DFT results

1. HfO2 [No. 29], Ta–Sr defect pair (Ta_Hf–Sr_Hf), in its lowest form at each charge: HSE (remark: the supercell may bias an open shell's anisotropy; not checked against measurements) defect level E(-1/-2) − E_v, hydrostatic strain with ΔV/V₀ = -1.5% 5.032 eV, defect level E(-1/-2) − E_v, hydrostatic strain with ΔV/V₀ = +1.5% 4.934 eV, thermodynamic transition level ε(-1/-2) relative to the valence band maximum under -2% biaxial strain in the (001) plane 5.026 eV, thermodynamic transition level ε(-1/-2) relative to the valence band maximum under +2% biaxial strain in the (001) plane 4.955 eV, thermodynamic transition level ε(-1/-2) relative to the valence band maximum, uniaxial stress along [100] giving -1% strain 4.950 eV, thermodynamic transition level ε(-1/-2) relative to the valence band maximum, uniaxial stress along [100] giving +1% strain 5.005 eV
2. BN [No. 216], vacancy–Si defect pair (V_N–Si_B), in its lowest form at each charge: HSE (remark: not checked against measurements) defect level E(+2/+1) − E_v, hydrostatic strain with ΔV/V₀ = -1.5% 2.515 eV, defect level E(+2/+1) − E_v, hydrostatic strain with ΔV/V₀ = +1.5% 2.617 eV, E_v-referenced +2/+1 charge-state transition energy at -2% biaxial strain in the (001) plane, most favourable orientation 2.213 eV, E_v-referenced +2/+1 charge-state transition energy at +2% biaxial strain in the (001) plane, most favourable orientation 2.386 eV, defect level E(+2/+1) − E_v in the most stable orientation, uniaxially stressed along [110] to -1% strain 2.446 eV, defect level E(+2/+1) − E_v in the most stable orientation, uniaxially stressed along [110] to +1% strain 2.491 eV
3. ZnTe, Al–Al defect pair (Al_Zn–Al_Zn), in its lowest form at each charge: HSE (remark: the pair may not be bound; not checked against measurements) defect level E(+2/0) − E_v, hydrostatic strain with ΔV/V₀ = -1.5% 1.733 eV, defect level E(+2/0) − E_v, hydrostatic strain with ΔV/V₀ = +1.5% 1.769 eV, E_v-referenced +2/0 charge-state transition energy at -2% biaxial strain in the (001) plane, most favourable orientation 1.647 eV, E_v-referenced +2/0 charge-state transition energy at +2% biaxial strain in the (001) plane, most favourable orientation 1.666 eV, defect level E(+2/0) − E_v in the most stable orientation, uniaxially stressed along [110] to -1% strain 1.690 eV, defect level E(+2/0) − E_v in the most stable orientation, uniaxially stressed along [110] to +1% strain 1.722 eV
4. ZnO, S–N defect pair (S_O–N_O), in its lowest form at each charge: HSE (remark: its two charges lie on unlike sites or axes; not checked against measurements) defect level E(0/-1) − E_v, hydrostatic strain with ΔV/V₀ = -1.5% 1.673 eV, defect level E(0/-1) − E_v, hydrostatic strain with ΔV/V₀ = +1.5% 1.673 eV, thermodynamic transition level ε(0/-1) relative to the valence band maximum under -2% biaxial strain in the (001) plane 1.601 eV, thermodynamic transition level ε(0/-1) relative to the valence band maximum under +2% biaxial strain in the (001) plane 1.743 eV, defect level E(0/-1) − E_v in the most stable orientation, uniaxially stressed along [100] to -1% strain 1.646 eV, defect level E(0/-1) − E_v in the most stable orientation, uniaxially stressed along [100] to +1% strain 1.667 eV
5. Si2N2O [No. 36], N–Al defect pair (N_O–Al_Si), in its lowest form at each charge: HSE (remark: the pair may not be bound; the supercell may bias an open shell's anisotropy; not checked against measurements) defect level E(-1/-2) − E_v, hydrostatic strain with ΔV/V₀ = -1.5% 3.515 eV, defect level E(-1/-2) − E_v, hydrostatic strain with ΔV/V₀ = +1.5% 3.509 eV, thermodynamic transition level ε(-1/-2) relative to the valence band maximum under -2% biaxial strain in the (001) plane 3.581 eV, thermodynamic transition level ε(-1/-2) relative to the valence band maximum under +2% biaxial strain in the (001) plane 3.482 eV, thermodynamic transition level ε(-1/-2) relative to the valence band maximum, uniaxial stress along [100] giving -1% strain 3.562 eV, thermodynamic transition level ε(-1/-2) relative to the valence band maximum, uniaxial stress along [100] giving +1% strain 3.455 eV
6. 4H-SiC, O–Mg defect pair (O_C–Mg_Si), in its lowest form at each charge: HSE (remark: not checked against measurements) defect level E(0/-1) − E_v, hydrostatic strain with ΔV/V₀ = -1.5% 3.057 eV, defect level E(0/-1) − E_v, hydrostatic strain with ΔV/V₀ = +1.5% 2.926 eV, thermodynamic transition level ε(0/-1) relative to the valence band maximum under -2% biaxial strain in the (001) plane 2.929 eV, thermodynamic transition level ε(0/-1) relative to the valence band maximum under +2% biaxial strain in the (001) plane 2.891 eV, defect level E(0/-1) − E_v in the most stable orientation, uniaxially stressed along [100] to -1% strain 2.915 eV, defect level E(0/-1) − E_v in the most stable orientation, uniaxially stressed along [100] to +1% strain 2.947 eV
7. Ge, F–In defect pair (F_i–In_Ge), in its lowest form at each charge: HSE (remark: the pair may not be bound) defect level E(0/-2) − E_v, hydrostatic strain with ΔV/V₀ = -1.5% 0.566 eV, defect level E(0/-2) − E_v, hydrostatic strain with ΔV/V₀ = +1.5% 0.612 eV, E_v-referenced 0/-2 charge-state transition energy at -2% biaxial strain in the (001) plane, most favourable orientation 0.456 eV, defect level E(0/-2) − E_v in the most stable orientation, uniaxially stressed along [110] to -1% strain 0.520 eV
8. InP, H–Se defect pair (H_i–Se_P), in its lowest form at each charge: HSE (remark: the pair may not be bound) defect level E(+2/0) − E_v, hydrostatic strain with ΔV/V₀ = -1.5% 0.774 eV, defect level E(+2/0) − E_v, hydrostatic strain with ΔV/V₀ = +1.5% 0.862 eV, E_v-referenced +2/0 charge-state transition energy at -2% biaxial strain in the (001) plane, most favourable orientation 0.709 eV, E_v-referenced +2/0 charge-state transition energy at +2% biaxial strain in the (001) plane, most favourable orientation 0.759 eV, defect level E(+2/0) − E_v in the most stable orientation, uniaxially stressed along [110] to -1% strain 0.759 eV, defect level E(+2/0) − E_v in the most stable orientation, uniaxially stressed along [110] to +1% strain 0.808 eV
9. ordered Hf0.5Zr0.5O2 [No. 7], Y–N defect pair (Y_Hf–N_O), an ordered alloy, in its lowest form at each charge: HSE (remark: the supercell may bias an open shell's anisotropy; its two charges lie on unlike sites or axes; not checked against measurements) defect level E(+3/+2) − E_v, hydrostatic strain with ΔV/V₀ = -1.5% 1.334 eV, defect level E(+3/+2) − E_v, hydrostatic strain with ΔV/V₀ = +1.5% 1.448 eV, thermodynamic transition level ε(+3/+2) relative to the valence band maximum under -2% biaxial strain in the (001) plane 1.376 eV, thermodynamic transition level ε(+3/+2) relative to the valence band maximum under +2% biaxial strain in the (001) plane 1.433 eV, thermodynamic transition level ε(+3/+2) relative to the valence band maximum, uniaxial stress along [100] giving -1% strain 1.314 eV, thermodynamic transition level ε(+3/+2) relative to the valence band maximum, uniaxial stress along [100] giving +1% strain 1.459 eV
10. beta-Ga2O3 [C2/m], Hf on Ga's site next to interstitial O, in its lowest form at each charge: HSE (remark: not checked against measurements) defect level E(+1/-1) − E_v, hydrostatic strain with ΔV/V₀ = -1.5% 2.461 eV, defect level E(+1/-1) − E_v, hydrostatic strain with ΔV/V₀ = +1.5% 2.402 eV, thermodynamic transition level ε(+1/-1) relative to the valence band maximum under +2% biaxial strain in the (001) plane 2.236 eV, thermodynamic transition level ε(+1/-1) relative to the valence band maximum, uniaxial stress along [100] giving -1% strain 2.444 eV, thermodynamic transition level ε(+1/-1) relative to the valence band maximum, uniaxial stress along [100] giving +1% strain 2.415 eV
11. AlN, Zn–Mg defect pair (Zn_Al–Mg_Al), in its lowest form at each charge: HSE (remark: the spin is unsure; not checked against measurements) defect level E(+1/0) − E_v, hydrostatic strain with ΔV/V₀ = -1.5% 0.155 eV, defect level E(+1/0) − E_v, hydrostatic strain with ΔV/V₀ = +1.5% 0.177 eV, thermodynamic transition level ε(+1/0) relative to the valence band maximum under -2% biaxial strain in the (001) plane 0.293 eV, thermodynamic transition level ε(+1/0) relative to the valence band maximum under +2% biaxial strain in the (001) plane 0.072 eV, defect level E(+1/0) − E_v in the most stable orientation, uniaxially stressed along [100] to -1% strain 0.195 eV, defect level E(+1/0) − E_v in the most stable orientation, uniaxially stressed along [100] to +1% strain 0.135 eV
12. zincblende ZnS [No. 216], Ti dopant on a Zn site, in its lowest form at each charge: HSE (remark: not checked against measurements) defect level E(+2/+1) − E_v, hydrostatic strain with ΔV/V₀ = -1.5% 0.624 eV, defect level E(+2/+1) − E_v, hydrostatic strain with ΔV/V₀ = +1.5% 0.696 eV, E_v-referenced +2/+1 charge-state transition energy at -2% biaxial strain in the (001) plane, most favourable orientation 0.542 eV, E_v-referenced +2/+1 charge-state transition energy at +2% biaxial strain in the (001) plane, most favourable orientation 0.593 eV, defect level E(+2/+1) − E_v in the most stable orientation, uniaxially stressed along [110] to -1% strain 0.602 eV, defect level E(+2/+1) − E_v in the most stable orientation, uniaxially stressed along [110] to +1% strain 0.642 eV